compound	space group	system	theory	result
LaAsTe	Pnma	+2.4% biaxial strain in the (001) plane	PBE	total energy per atom referenced to zero strain 11.36 meV/atom; average of the two in-plane principal stresses (tension taken as positive) 2.552 GPa
Bi4Ti3O12	C2/m	+1.6% biaxial strain in the (001) plane, other dimensions held	LDA	average electron effective mass 0.60 m₀